{"compound": "ZnNi4O5", "space_group": "C2/m", "system": "(31-2) surface", "method": "the study of adsorption in HSE06+D4 (starting from r²SCAN's structures)", "energy change on hydrogen adsorption using the HSE06 hybrid functional with Grimme's D4 dispersion [eV]": 1.01}
{"compound": "Ti₅Ir(010) slab", "space_group": "No. 65", "method": "the study of adsorption in HSE06+D4 (starting from r²SCAN's structures)", "energy change on hydrogen adsorption using the HSE06 hybrid functional with Grimme's D4 dispersion [eV]": -1.33}
{"compound": "La₂Ni₄Sn₃Ge(112) slab", "space_group": "No. 115", "method": "the study of adsorption in HSE06+D4 (starting from r²SCAN's structures)", "energy change on hydrogen adsorption using the HSE06 hybrid functional with Grimme's D4 dispersion [eV]": -0.53, "adsorption energy E_ads of CO calculated using HSE06 with the D4 dispersion correction [eV]": -1.90, "ΔΔE_ads(H − CO) with the D4-corrected HSE06 hybrid functional [eV]": 1.37}
{"compound": "Mg2ZnO3", "space_group": "Cmc21", "system": "(110) surface, slab: large", "method": "the study of adsorption in HSE06+D4 (starting from r²SCAN's structures)", "remark": "at this coverage", "energy change on hydrogen adsorption using the HSE06 hybrid functional with Grimme's D4 dispersion [eV]": 0.828}
{"compound": "MgIn₂GeN₄(110) slab", "space_group": "No. 31", "system": "slab: large", "method": "the study of adsorption in HSE06+D4 (starting from r²SCAN's structures)", "remark": "at this coverage", "energy change on hydrogen adsorption using the HSE06 hybrid functional with Grimme's D4 dispersion [eV]": -0.92}
{"compound": "Nb₃GaSi(001) slab", "space_group": "No. 65", "method": "the study of adsorption in HSE06+D4 (starting from r²SCAN's structures)", "energy change on hydrogen adsorption using the HSE06 hybrid functional with Grimme's D4 dispersion [eV]": -1.156}
{"compound": "Zr₄BN₃(100) slab", "space_group": "No. 221", "method": "the study of adsorption in HSE06+D4 (starting from r²SCAN's structures)", "energy change on hydrogen adsorption using the HSE06 hybrid functional with Grimme's D4 dispersion [eV]": -0.48}
{"compound": "LaAg₂Bi₂(151) slab", "space_group": "No. 63", "method": "the study of adsorption in HSE06+D4 (starting from r²SCAN's structures)", "energy change on hydrogen adsorption using the HSE06 hybrid functional with Grimme's D4 dispersion [eV]": -0.23, "energy change on sulfur adsorption using the HSE06 hybrid functional with Grimme's D4 dispersion [eV]": -1.27, "ΔE_H* − ΔE_S* at the HSE06-D4 level [eV]": 1.04}
{"compound": "CaIr₂B₂(111) slab", "space_group": "No. 70", "method": "the study of adsorption in HSE06+D4 (starting from r²SCAN's structures)", "energy change on hydrogen adsorption using the HSE06 hybrid functional with Grimme's D4 dispersion [eV]": -1.29, "energy change on sulfur adsorption using the HSE06 hybrid functional with Grimme's D4 dispersion [eV]": -2.52, "ΔE_H* − ΔE_S* at the HSE06-D4 level [eV]": 1.23}
{"compound": "Nb3GaC", "space_group": "Cmcm", "system": "(130) surface", "method": "the study of adsorption in HSE06+D4 (starting from r²SCAN's structures)", "energy change on hydrogen adsorption using the HSE06 hybrid functional with Grimme's D4 dispersion [eV]": -1.58, "energy change on chlorine adsorption using the HSE06 hybrid functional with Grimme's D4 dispersion [eV]": -2.87, "ΔE_H* − ΔE_Cl* at the HSE06-D4 level [eV]": 1.29}
{"compound": "RuIr2Si2", "space_group": "P-3m1", "system": "(0001) surface", "method": "the study of adsorption in HSE06+D4 (starting from r²SCAN's structures)", "energy change on hydrogen adsorption using the HSE06 hybrid functional with Grimme's D4 dispersion [eV]": -0.52}
{"compound": "LiMgZr(001) slab", "space_group": "No. 129", "method": "the study of adsorption in HSE06+D4 (starting from r²SCAN's structures)", "energy change on hydrogen adsorption using the HSE06 hybrid functional with Grimme's D4 dispersion [eV]": -0.69, "energy change on sulfur adsorption using the HSE06 hybrid functional with Grimme's D4 dispersion [eV]": -3.28, "ΔE_H* − ΔE_S* at the HSE06-D4 level [eV]": 2.59}
{"compound": "Tb₄Ru₃Cu(112) slab", "space_group": "No. 123", "method": "the study of adsorption in HSE06+D4 (starting from r²SCAN's structures)", "energy change on hydrogen adsorption using the HSE06 hybrid functional with Grimme's D4 dispersion [eV]": -1.25, "adsorption energy E_ads of CH₃ calculated using HSE06 with the D4 dispersion correction [eV]": -0.50, "ΔΔE_ads(H − CH₃) with the D4-corrected HSE06 hybrid functional [eV]": -0.75}
{"compound": "Cu₂CdSiSeS₃(010) slab", "space_group": "No. 8", "method": "the study of adsorption in HSE06+D4 (starting from r²SCAN's structures)", "remark": "at this coverage", "energy change on hydrogen adsorption using the HSE06 hybrid functional with Grimme's D4 dispersion [eV]": 0.66}
{"compound": "Sc₃Hf₃N₅(131) slab", "space_group": "No. 8", "method": "the study of adsorption in HSE06+D4 (starting from r²SCAN's structures)", "remark": "on one of two sides that nearly tie", "energy change on hydrogen adsorption using the HSE06 hybrid functional with Grimme's D4 dispersion [eV]": -0.83}
{"compound": "CsLaCdTe₃(010) slab", "space_group": "No. 63", "method": "the study of adsorption in HSE06+D4 (starting from r²SCAN+rVV10's structures)", "energy change on hydrogen adsorption using the HSE06 hybrid functional with Grimme's D4 dispersion [eV]": 1.59}